Q: What does r2SCAN+rVV10 on rescaled rev-vdW-DF2 geometries give for outward diffusion of P at the Ni/Si-terminated NiSi(111) surface (axes b < a < c, 1.3 P atoms/nm², from its most stable site 2.15 to 4.3 Å deep to that up to 2.15 Å deep) (remark: not checked against measurements; metastable, as a structure with a displaced host atom lies over 1 eV lower; the saddle leads to a state with a displaced host atom; not the effective barrier, as the route passes a lower minimum that would trap the atom)?
A: The energy of the saddle point relative to the starting site (without zero-point energy) is 0.01 eV.

Task: estimate the rev-vdW-DF2 result for Cl out-diffusion at the Al/Sc-terminated Al3Sc(111) surface (θ = 1.1 Cl atoms nm⁻², segregation from the preferred site 2.15–4.3 Å deep to the preferred surface site) (remark: not checked against measurements; a host atom moved far off its site; the saddle leads to a state with a displaced host atom; not the effective barrier, as the route passes a lower minimum that would trap the atom).
Answer: energy of the saddle point relative to the starting site (without zero-point energy) 0.13 eV